Calculated properties

RPBE//rev-vdW-DF2 predicts that BHCl2(ads) → BCl2(ads) + H(ads) on the Mo(110) surface (remark: not checked against measurements) has a reaction energy at infinite separation of the adsorbed species of 0.14 eV. HSE06-D3(BJ)//r2SCAN+rVV10 gives the reaction O-H* + Ru(tmm)(CO)3 → O-Ru(CO)3(tmm·H)* (Ru(tmm)(CO)3 = tricarbonyl(trimethylenemethane)ruthenium) at a full inhibitor layer of pivalic acid (bound by tBuCOOH + OH* → C5H9O2* + H2O; 2.8 per nm²), less one molecule per cell, on amorphous SiO2 with 4.1 OH per nm² (1.45 nm² cell) (remark: not checked against measurements; one patch of a glass that a learned potential made; the slab has a lower form) a reaction energy to the adsorbed products, relative to the separated reactants of -0.43 eV. rev-vdW-DF2//r2SCAN+rVV10 gives the reaction C5H13O2Si* → C3H7* + C2H6O2Si* at a full inhibitor layer of trimethoxy(propyl)silane (bound by Si(nPr)(OMe)3 → SiC5H13O2* + CH3O*; 1.3 per nm²) on bare C54-phase TiSi2(001) (1.57 nm² supercell) (remark: r2SCAN+rVV10 missed its lab check on layers' densities and losses; other bonds change too; the products may lie far above their lowest places; the slab has a lower form) a reaction energy before product desorption of 0.97 eV. optB88-vdW//rev-vdW-DF2 gives splitting of CH2C(O)O* into co-products CH2* and CO2* on the (0001) face of ruthenium (remark: not checked against measurements) a reaction energy at infinite separation of the adsorbed species of 0.40 eV. r2SCAN+rVV10 predicts that the reaction Mo(CO)6 → Mo(CO)5* + CO* on pristine Cu(111) (0.88 nm² supercell) (remark: not checked against measurements) has a reaction energy to the adsorbed products, relative to the separated reactants of -1.76 eV. rev-vdW-DF2//r2SCAN+rVV10 gives the reaction [C2H3O2]* + Hf(OtBu)4 → OtBu* + [C2H3O2]Hf(OtBu)3 (Hf(OtBu)4 = tetrakis(tert-butoxo)hafnium) at a full inhibitor layer of acetic acid (bound by AcOH + NH2* → C2H3O2* + NH3; 4.3 per nm²), less one molecule per cell, on a-Si3N4 slab terminated by NH2 (4.3 nm⁻²) and NH (4.3 nm⁻²) (1.16 nm² supercell) (remark: not checked against measurements; its edge-sharing tetrahedra may be unusually reactive; one patch of a glass that a learned potential made; the slab has a lower form) a reaction energy to the adsorbed products, relative to the separated reactants of -0.68 eV and a reaction energy to the fully separated products, referenced to the separated reactants of -0.41 eV. r2SCAN on r2SCAN+rVV10 geometries predicts that the reaction Al-N + HCl → Al-Cl + H-N of one molecule with one Al-N bond in AlN with an amorphous structure (minimum encountered when sampling such bonds) (remark: the same calculation in r2SCAN+rVV10 missed its lab check on reaction energies; a learned potential made the glass; the search is unsure in glasses with a metal; the attacked bond doesn't fully break) has a reaction energy relative to the gas-phase molecule and the pristine glass (negative = exothermic) of -0.38 eV. RPBE//rev-vdW-DF2 gives the reaction Ti(N(CH3)2)3(Cp)* + H* → Ti(N(CH3)2)3* + CpH* on N/Ti-terminated TiN(100) (remark: this method puts whole depositions too far uphill) a reaction energy at infinite separation of the adsorbed species of -0.19 eV. optB88-vdW//rev-vdW-DF2 gives the reaction SiH2OC(CF3)(CHC(CF3)(O))* → SiHOC(CF3)(CHC(CF3)(O))* + H* on Ir(111) (remark: not checked against measurements; a pose with a barely broken bond is lower) a reaction energy at infinite separation of the adsorbed species of -0.91 eV. r2SCAN on r2SCAN+rVV10 geometries predicts that the reaction P-O + HF → P-F + H-O of one molecule with one P-O bond in Si32P4O74 model of phosphosilicate glass with one phosphorus atom per eight silicon atoms (minimum encountered when sampling such bonds) (remark: the same calculation in r2SCAN+rVV10 missed its lab check on reaction energies; the glass is a bond-switching model) has a reaction energy relative to the gas-phase molecule and the pristine glass (negative = exothermic) of -0.58 eV. RPBE//r2SCAN+rVV10 predicts that the ligand transfer F* + GaCl3 → Cl* + GaFCl2, which hands Cl to a top Al atom (originally bonded to 5 F) on α-AlF3(01-12) at its fivefold-coordinated site (1.92 nm² surface cell) (remark: not checked against measurements; the ligand ends on another atom) has an energy of the separated products relative to the separated reactants of 0.75 eV. optB88-vdW//rev-vdW-DF2 predicts that C–C bond cleavage (C2* → 2 C*) on the Al-terminated (100) surface of RuAl (remark: not checked against measurements) has a reaction energy at infinite separation of the adsorbed species of 1.10 eV. r2SCAN+rVV10 predicts that the reaction O-H* + Ru(EtCp)2 → O-Ru(EtCp)* + EtCpH (Ru(EtCp)2 = bis(ethylcyclopentadienyl)ruthenium) at a full inhibitor layer of (dimethylamino)trimethylsilane (bound by SiMe3(NMe2) + H* → SiC3H9* + C2H7N; 2.5 per nm²), less one molecule per cell, on amorphous HfO2 with 6.7 OH per nm² (1.19 nm² cell) (remark: not checked against measurements; one patch of a glass that a learned potential made) has a reaction energy to the adsorbed products, relative to the separated reactants of 0.80 eV and a reaction energy to the fully separated products, referenced to the separated reactants of 1.40 eV. optB88-vdW//rev-vdW-DF2 gives the Al-terminated γ-TiAl(110) surface reaction TiI4* + Al(CH3CH(CH2)CH3)3* → TiI3* + Al(CH3CH(CH2)CH3)3I* (remark: this method puts whole depositions too far uphill; an adsorbed state has a lower form, perhaps behind a barrier) a reaction energy at infinite separation of the adsorbed species of -1.47 eV. RPBE//rev-vdW-DF2 predicts that the elementary step SiF3N(CH3)2* → N(CH3)2* + SiF3* on NiSi(111) with mixed Ni/Si termination (remark: not checked against measurements) has a reaction energy at infinite separation of the adsorbed species of -1.04 eV. RPBE//rev-vdW-DF2 gives HCHO(ads) → HCO(ads) + H(ads) on the W(110) surface (remark: not checked against measurements) a reaction energy at infinite separation of the adsorbed species of -0.58 eV. rev-vdW-DF2 predicts that the dissociation of adsorbed CHNH into adsorbed HCN and H on the Al/Co-terminated CoAl(110) surface (remark: not checked against measurements) has a reaction energy at infinite separation of the adsorbed species of -0.44 eV. r2SCAN+rVV10 gives the reaction Si-O + H2 → Si-H + H-O of one molecule with one Si-O bond in methylated silica glass (SiCOH) with three Si atoms for every two methyl groups (simulation cell Si27C18O45H54) (one representative site, d(Si–O) = 1.64 Å, ∠Si–O–Si = 138°, attacked Si bound to 3 O + 1 C, leaving O to 2 Si) (remark: this method missed its lab check on reaction energies; the glass is a bond-switching model) a reaction energy relative to the gas-phase molecule and the pristine glass (negative = exothermic) of 1.17 eV. HSE06-D3(BJ)//r2SCAN+rVV10 with a ωB97M-V cluster correction predicts that the etch step H(g) → H (on the site's own Si), with the surface's Ge-Si parted (the first reaction of H• near the Si-Ge dimer bond of (*Ge)2(*GeH)SiH; Ge in place of three of the site's Si neighbours) on Si(100)-(2×1), with one H on each dimer atom (1.18 nm² cell) (remark: not checked against measurements) has a ΔE from the separated reactants to the product of -1.17 eV. optB88-vdW//rev-vdW-DF2 gives the reaction CH3C(CH)CH2* → CH2C(CH)CH2* + H* on Al/Rh-terminated RhAl(110) (remark: not checked against measurements) a reaction energy at infinite separation of the adsorbed species of 0.41 eV. HSE06-D3(BJ)//r2SCAN+rVV10 gives the reaction SiCl2* → SiCl* + Cl* (decomposition of an adsorbed fragment; the group's Cl moves to a surface Si atom that is two bonds from its site) bridging the two atoms of one dimer (Si and Si) on otherwise clean Si0.5Ge0.5(001)(2×1) of an unrelaxed epilayer lattice-locked to silicon, −2.0% biaxial strain (2.36 nm² surface cell) (remark: not checked against measurements; one random arrangement of the alloy) a reaction energy (negative = exothermic) of 0.04 eV and a reaction energy to the product, at the best site found of 0.07 eV. rev-vdW-DF2 gives the reaction HCO* → CO* + H* on Co/Si-terminated CoSi(100) (remark: not checked against measurements) a reaction energy at infinite separation of the adsorbed species of -0.78 eV. rev-vdW-DF2 gives Rh(c-CCHCHCHCH)* → Rh* + c-CCHCHCHCH* on Rh(111) (remark: this method puts whole depositions too far uphill) a reaction energy at infinite separation of the adsorbed species of 0.83 eV.